Calculated properties

| Formula | Symmetry | Case | Theory | Remark | Result |
|---|---|---|---|---|---|
| wurtzite aluminium nitride | P6₃mc | Al monovacancy neighboring a Hf substitutional on Al, lowest-energy configuration for each charge state | HSE06 | not checked against measurements | thermodynamic transition level ε(-1/-2) relative to the valence band maximum at a hydrostatic volumetric strain of -1.5% 2.473 eV; thermodynamic transition level ε(-1/-2) relative to the valence band maximum at a hydrostatic volumetric strain of +1.5% 2.454 eV; Fermi level above EV at which the stable charge state changes between -1 and -2, with -2% biaxial strain in the (001) plane 2.783 eV; Fermi level above EV at which the stable charge state changes between -1 and -2, with +2% biaxial strain in the (001) plane 2.162 eV; CTL (-1/-2) from the valence band edge at -1% strain, [100] uniaxial loading, most favourable orientation 2.523 eV; CTL (-1/-2) from the valence band edge at +1% strain, [100] uniaxial loading, most favourable orientation 2.392 eV |
| InGaZnO4 | P2/m | W on In's site next to interstitial O, with its cations ordered, in its lowest form at each charge | HSE06 | not checked against measurements | thermodynamic transition level ε(+3/+1) relative to the valence band maximum at a hydrostatic volumetric strain of -1.5% 1.426 eV; thermodynamic transition level ε(+3/+1) relative to the valence band maximum at a hydrostatic volumetric strain of +1.5% 1.531 eV; Fermi level above EV at which the stable charge state changes between +3 and +1, with -2% biaxial strain in the (001) plane 1.678 eV; Fermi level above EV at which the stable charge state changes between +3 and +1, with +2% biaxial strain in the (001) plane 1.333 eV; defect level E(+3/+1) − Ev, uniaxially stressed along [100] to -1% strain 1.510 eV; defect level E(+3/+1) − Ev, uniaxially stressed along [100] to +1% strain 1.451 eV |
| zinc-blende boron nitride | - | O substitutional on N neighboring an O substitutional on N, lowest-energy configuration for each charge state | HSE06 | the pair may not be bound; not checked against measurements | thermodynamic transition level ε(+2/0) relative to the valence band maximum at a hydrostatic volumetric strain of -1.5% 4.107 eV; thermodynamic transition level ε(+2/0) relative to the valence band maximum at a hydrostatic volumetric strain of +1.5% 4.010 eV; (+2/0) transition level above the valence band maximum under -2% biaxial (001) in-plane strain, for the lowest-energy orientation 3.869 eV; (+2/0) transition level above the valence band maximum under +2% biaxial (001) in-plane strain, for the lowest-energy orientation 3.691 eV; CTL (+2/0) from the valence band edge at -1% strain, [110] uniaxial loading, most favourable orientation 3.966 eV; CTL (+2/0) from the valence band edge at +1% strain, [110] uniaxial loading, most favourable orientation 3.878 eV |
| ZB gallium(III) arsenide | - | As monovacancy, lowest-energy configuration for each charge state | HSE06 | - | thermodynamic transition level ε(+1/-1) relative to the valence band maximum at a hydrostatic volumetric strain of -1.5% 0.739 eV; thermodynamic transition level ε(+1/-1) relative to the valence band maximum at a hydrostatic volumetric strain of +1.5% 0.866 eV; (+1/-1) transition level above the valence band maximum under -2% biaxial (001) in-plane strain, for the lowest-energy orientation 0.488 eV; (+1/-1) transition level above the valence band maximum under +2% biaxial (001) in-plane strain, for the lowest-energy orientation 0.706 eV; CTL (+1/-1) from the valence band edge at -1% strain, [110] uniaxial loading, most favourable orientation 0.716 eV; CTL (+1/-1) from the valence band edge at +1% strain, [110] uniaxial loading, most favourable orientation 0.787 eV |